{"formula": "the aqueous cleavage of the Ge-H bond of GeH2(SiH3)-H (a cluster model of SiGe) by water", "case": "3 further explicit waters, in pure water, direct path with no adduct", "xc": "LC-ωPBE-D3(BJ)/SMD//B3LYP-D4", "remark": "this method missed its lab check", "ΔG(separated reactants → reactant complex) at 25 °C [kJ/mol]": 21.4, "transition-state Gibbs energy with respect to the separated reactants at 25 °C (Ge-O bond forming, Ge-H bond breaking, 4 hydrogen transfers) [kJ/mol]": 189.5, "free energy of the product complex with respect to the isolated reactants at 25 °C [kJ/mol]": 26.0}
{"formula": "aqueous cleavage of the Sn-O bond of Sn(OH)3-OSn(OH)3 (a cluster model of SnO2) by oxalic acid", "case": "3 additional explicit water molecules, 1 M etchant, pathway in which the metal first binds the incoming group", "xc": "ωB97M-V/C-PCM//B3LYP-D4", "remark": "this method missed its lab check; includes the metal's uptake of water; the metal may hold too few waters; forms with a further bridge, which can be much lower, were left out", "ΔG(separated reactants → reactant complex) at 25 °C [kJ/mol]": -36.8, "G_rel of the Sn–O bond-forming, H-transfer transition state TS1 (25 °C, zero at separated reactants) [kJ/mol]": -30.7, "Gibbs free energy of the first intermediate (bond intact, new non-water ligand on the metal) relative to the separated reactants at 25 °C [kJ/mol]": -84.1, "relative Gibbs energy of TS2 (hydrogen transfer, 25 °C, separated reactants as zero) [kJ/mol]": -66.5, "relative free energy of the bond-intact second intermediate bearing a new non-aqua ligand on the metal (25 °C, sum of isolated reactants set to zero) [kJ/mol]": -58.4, "free-energy change at 25 °C on going from the isolated reactants to the third transition state (formation of the Sn-O bond) [kJ/mol]": -55.2}